{"formula": "AlGeO2(AsO4)", "sg": "P1", "xc": "r2SCAN+rVV10", "total magnetic moment per atom [μ_B/atom]": 0.00}